1. Au2AgAlTe4 (space group I-42m), neutral Te vacancy, 32-atom cell: HSE06 hybrid DFT electronic density of states near the Fermi level (within about 0.4 eV) 0.390 states/eV per atom
2. InGa4P2Sb3 (space group R3m, no. 160), (11-20)-oriented surface, film 6.3 angstroms in thickness: r2SCAN meta-GGA CBM depth below vacuum 4.6 eV
3. LaZrSbO6 (space group P312, no. 149): MACE-MPA-0 (machine-learned potential) min. optical phonon freq. at Γ (imag. as negative) 92.95 cm⁻¹
4. Sr2CrTaO6 (space group I4/m, no. 87): r2SCAN meta-GGA (remark: not the ground state) maximum site-projected spin moment 2.504 μ_B
5. Ba3Au, (11-20) film, about 14 Å thick: HSE06 hybrid DFT calculated band gap 0.0 eV
6. La3PdCu3 (space group Imm2, no. 44), V(Cu)^{×} center (next to 2 Cu), supercell size: 35 atoms, reference: pure elements: vdW-DF3-opt2 (remark: doubtful: it includes the strain energy of another functional's geometry) E_f 1.0 eV
7. Pd3NiSb8 (space group R-3, no. 148), (0001)-oriented surface, film 7.4 angstroms in thickness: HSE06 hybrid DFT work function φ 4.6 eV
8. BiGaSnTe (space group R3m, no. 160), two-dimensional structure, 1L: DFT-LDA (remark: doubtful: the gap is so narrow that the bands may be crossed or inverted) calculated band gap 0.1 eV
9. ScTi3As2 (space group I4mm), neutral Sc vacancy, 30-atom cell, from the pure elements: r2SCAN meta-GGA E_f 3.5 eV
10. CdAlSbSe (space group R3m), (11-20) surface, 10.8 Å film: DFT (PBEsol) CBM depth below vacuum 4.0 eV
11. Cd4S3Se (space group P-4m2, no. 115), V(Cd)^{×} center (next to 2 S and 2 Se), supercell size: 32 atoms, reference: pure elements: DFT-LDA E_f 3.5 eV
12. tungsten diarsenide (space group Cmc21, no. 36), (010)-oriented surface, film 17.6 angstroms in thickness: DFT-LDA electronic density of states near the Fermi level (within about 0.2 eV) 0.367 states/eV per atom
13. Ga4AlP4Sb (space group Cm, no. 8), Zn(Ga) center (site 4 of 4), 1/12 substitution: HSE06 hybrid DFT calculated largest energy gap near the Fermi level 1.137 eV, calculated E_LUMO − E_HOMO 0.000 eV
14. Ti4Ag7Au (space group I4mm): PET-OMat-S (machine-learned potential) GH 29.24 GPa, isotropic Young's modulus in the Voigt–Reuss–Hill (VRH) scheme 79.63 GPa, highest Gamma-point phonon wavenumber of the calculated cell 291.4 cm⁻¹, Hill-averaged Poisson ratio 0.362, longitudinal sound velocity vl (polycrystalline) 3.872 km s⁻¹, transverse elastic wave velocity in the polycrystal 1.803 km s⁻¹
15. TaNbSn4 (space group I4/mcm, no. 140): PBEsol+SOC electronic density of states near the Fermi level (within about 0.4 eV) 0.594 states/eV per atom
16. Pt2NiCu4 (space group C2/m, no. 12): r2SCAN meta-GGA a 4.591 angstrom, cell parameter along the b axis 2.660 angstrom, c 14.67 angstrom, theoretical density 13.11 g/cc, average nearest-neighbor distance ⟨dNN⟩ 2.529 angstrom, average distance from Ni to its 12 nearest neighbors 2.563 angstrom
17. Ta6SbAs8P3 (space group Cm, no. 8), middle dopant–dopant configuration: r2SCAN meta-GGA electronic density of states near the Fermi level (within about 0.4 eV) 0.135 states/eV per atom
18. TaRuAu (space group I4mm, no. 107), (110)-oriented surface, film 4.7 angstroms in thickness: HSE06 hybrid DFT (remark: doubtful: it includes the strain energy of another functional's geometry) surface energy per unit area 2.0 J m⁻²
19. SnGe4SiN8 (space group I-4, no. 82), In(Ge) center, 1/8 substitution: DFT (PBEsol) substitutional energy 2.0 eV
20. In4Ga3AlP8 (space group Cm, no. 8), V(P)^{×} center (next to 1 Al and 3 In), supercell size: 32 atoms, reference: pure elements: DFT (PBEsol) (remark: doubtful) E_f 2.4 eV
21. NbRhPtZn (space group I-4m2, no. 119): r2SCAN meta-GGA a 3.979 angstrom, c 7.525 angstrom
22. Ba2VSe4 (space group P21/m, no. 11): vdW-DF2 (remark: doubtful: it includes the strain energy of another functional's geometry) formation enthalpy -1.6 eV per atom
23. In3GaAs2Sb2 (space group C2/m, no. 12): r2SCAN-L (remark: doubtful: it includes the strain energy of another functional's geometry) formation enthalpy 0.0 eV per atom
24. GaTe (space group R-3m), sheet, 2 layers: GAM VBM depth below vacuum 4.8 eV [measured: GaTe (C2/m): ionisation energy = 4.95 eV]